Calculated properties

one Pt atom on suspended single-layer h-BN with a 21.8° tilt GB made of 5-7 rings, B-B bonded, initial adsorption site, atom arriving from below by r2SCAN+rVV10 (remark: this method missed its lab check) => Δz from the sheet mid-plane (positive upward) -2.10 Å
clean MgO(100) surface, N atom (bonded to 2 C and Hf, and to Mg of the surface; N-C 1.46 Å, N-Hf 2.15 Å, N-surface Mg 2.29 Å; one of 2 alike) of intact adsorbed Hf(NMe2)4, θ = 0.71 nm⁻² by r2SCAN ΔSCF on r2SCAN+rVV10 geometries (remark: its lab check passed, but had no case like this) => N 1s BE (vs. E_vac of the adsorbate-free surface, one-point calibration to experiment) 402.37 eV
HfO2 on GaAs(110), Hf atom (bonded to 6 O at 1.95 to 2.58 Å; 5.7 Å into the amorphous HfO2 from the interface) in a stack by r2SCAN ΔSCF on HSE06 geometries (remark: atoms' shifts narrowly missed their lab check; one small model of the interface; a final state kept from drawing electrons into an empty level; the frozen core made Hf's shifts 21% too large in test molecules) => ΔBE(Hf 4f) vs. the amorphous HfO2 interior mean -0.05 eV
gas-phase reaction HF + Si(NH2)4 → NH3 + SiF(NH2)3, second reactant: a molecular model of an amino group; surface modeled: silicon nitride by transition-state theory with Eckart tunneling on PBE0-D3(BJ)//ωB97X-D3(BJ) (remark: not checked against measurements; part of the path wasn't followed, so the barrier may be higher; overstated, as the saddle lies below the reactants) => log₁₀[k_∞(100 °C)/(cm³ molec⁻¹ s⁻¹)] -13.3, log₁₀[k_∞(200 °C)/(cm³ molec⁻¹ s⁻¹)] -13.3, log₁₀[k_∞(300 °C)/(cm³ molec⁻¹ s⁻¹)] -13.3, log₁₀[k_∞(400 °C)/(cm³ molec⁻¹ s⁻¹)] -13.2
amorphous Ga-Zn-O with Ga:Zn = 1:1, O atom (bonded to 2 Ga and 1 Zn; 2.93 Å from the defect) at interstitial H (charge -1; as H on metal; nearest metals Ga at 1.6 Å, Zn at 2.4 Å, Ga at 3.0 Å, Ga at 3.2 Å and Zn at 3.3 Å) by DFT (r2SCAN) (remark: not checked against measurements; a learned potential made the glass; usually not the lowest form at this charge; without the cell's charged background, about 0.2 eV higher per unit of positive charge; with the core hole its sign may differ) => O 1s XPS binding energy shift (initial-state approximation) referenced to the mean of all O sites in the defect-free film -0.47 eV, initial-state O 1s core-level binding energy shift relative to the same atom in the defect-free structure 0.01 eV
elementary step AlH(N(CH3)3)* → Al(N(CH3)3)* + H* over Pt(111) by harmonic transition-state theory on rev-vdW-DF2 (remark: this method missed its lab check on barriers; a pose with a barely broken bond is lower; the saddle is mainly another motion than the bond's breaking) => log10 of the forward rate constant in s⁻¹ at 200 °C 12.4, log10 of the forward rate constant in s⁻¹ at 300 °C 12.5, log10 of the forward rate constant in s⁻¹ at 400 °C 12.5
reactant complex of the gas-phase oxygen transfer MoCl4 + N2O → MoOCl4 + N2, triplet state by PW6B95-D3(BJ)//ωB97X-D3(BJ) (remark: not checked against measurements) => ΔH_298 with respect to the isolated reactants -13.3 kJ/mol
single Ni adatom on the Si-terminated surface of the MnP-type NiSi(101) slab, lowest-energy surface reconstruction found within the (1×1) cell by r2SCAN + transition-state theory with r2SCAN vibrations (remark: this method missed its lab check on pure metals' adatoms; may depend on the cell's size; this form of the face wouldn't be stable in equilibrium) => base-10 logarithm of the defect diffusion coefficient (cm²/s) across [010] at 300 °C -12.6, decimal logarithm of the thickness-weighted surface mass diffusivity δD in cm³/s at 100 °C, across [010], in the stoichiometric crystal -29.9, decimal logarithm of the thickness-weighted surface mass diffusivity δD in cm³/s at 300 °C, across [010], in the stoichiometric crystal -23.0, decimal logarithm of the thickness-weighted surface mass diffusivity δD in cm³/s at 400 °C, across [010], in the stoichiometric crystal -21.1